Calculated properties

ωB97M-V/SMD//B3LYP-D4 run on H2SO4-mediated Si–N bond cleavage in the SiF3-N(SiH3)2 cluster model of SiN_x in water, reactants plus 3 explicit H2O, preformed etchant complex conc. 1 M, associative mechanism, alt. to lowest path found (remark: this method missed its lab check; rough, as a constrained structure stands in for a saddle; ωB97M-V's Si-N barriers are far below those from measured etch rates) finished: Gibbs energy barrier at 25 °C (largest rise from the reactants or any minimum reached first) = 51.4 kJ/mol
DD-RSH-CAM + a hydrogenic model with r2SCAN's band mass run on GaInO4Zn (R3m, no. 160), La_Zn (remark: less sure for a partly filled d or f shell; the host's gap may be too wide; this method missed its lab check) finished: transition level above valence band (+1/0) = 4.44 eV, transition level below conduction band (+1/0) = 0.03 eV
DFT-r2SCAN run on In-Zn-O in the amorphous phase (In:Zn at. ratio 1:3), O atom (bonded to 4 Zn; to 1 In and 4 Zn without the defect; 2.71 Å from the defect) at interstitial H (charge -1; as H on metal; nearest metals Zn at 1.7 Å, Zn at 1.8 Å, In at 2.7 Å, Zn at 2.7 Å and Zn at 2.9 Å) (remark: not checked against measurements; a learned potential made the glass; usually not the lowest form at this charge; without the cell's charged background, about 0.2 eV higher per unit of positive charge; with the core hole its sign may differ) finished: initial-state O 1s binding-energy shift (relative to its element's mean in the defect-free film) = -0.30 eV, initial-state O 1s binding-energy shift (relative to the same atom without the defect) = -0.25 eV
PBE0-D3(BJ)//ωB97X-D3(BJ) run on reaction P(NH2)2(g) + e⁻ → P(NH2)(g) + NH2⁺(g) + 2e⁻ (remark: not checked against measurements; a ground state's spin is unsure) finished: thermochemical threshold energy at 0 K = 14.37 eV